Computed values

Ti4Zn3Al in Pmmm
functional: PBEsol+DMFT at 600 K with a fixed double counting, paramagnetic
DMFT gap in the paramagnetic phase: 0.0 eV
mass enhancement m*/m from DFT+DMFT: 1.49
Sommerfeld constant per formula unit calculated within DMFT: 28.0 mJ/(mol K²)
largest DMFT instantaneous on-site magnetic moment (z component): 1.77 Bohr magnetons
largest screened local moment along one axis from paramagnetic DMFT: 0.48 Bohr magnetons

Heusler Co2ZrAl, double counting: fixed, bands: r2scan, kelvin: 600
functional: r2SCAN+DMFT at 600 K with a fixed double counting, paramagnetic
DMFT gap in the paramagnetic phase: 0.0 eV
largest screened local moment along one axis from paramagnetic DMFT: 0.38 Bohr magnetons
largest DMFT instantaneous on-site magnetic moment (z component): 1.41 Bohr magnetons

LuFe2 in P6_3/mmc
functional: r2SCAN+DMFT at 600 K with a fixed double counting, paramagnetic
DMFT gap in the paramagnetic phase: 0.0 eV
largest DMFT instantaneous on-site magnetic moment (z component): 2.09 Bohr magnetons
long-time local moment from DMFT: 1.11 Bohr magnetons

Co2MnAl in Fm-3m
functional: PBEsol+DMFT at 600 K with a fixed double counting, paramagnetic
DMFT gap in the paramagnetic phase: 0.0 eV
largest DMFT instantaneous on-site magnetic moment (z component): 3.46 Bohr magnetons
long-time local moment from DMFT: 3.23 Bohr magnetons